First-principles data

Task: estimate the hybrid DFT (HSE06) result for MgScSi2 [P4/mmm].
Answer: average volume per atom 17 Å^3/atom